DFT results

With PBE, we obtain for monoclinic Hf$_2$S$_3$O [P2$_1$, monoclinic] ((001) biaxial strain, ε = +1.2%) a hole eff. mass (directional harmonic avg.) of 0.563 mₑ, a total energy per atom referenced to zero strain of 2.732 meV/atom and a mean in-plane stress (negative in compression) of 1.954 GPa.